ordered Mg<sub>0.125</sub>Zn<sub>0.875</sub>Se (F-43m), interstitial Mn (Mn<sub>i</sub>), alloy with an ordered atomic arrangement by r2SCAN -> net atomic charge of Mn from Bader analysis, defect charge state +2 1.05 e, net atomic charge of Mn from Bader analysis, defect charge state +1 0.84 e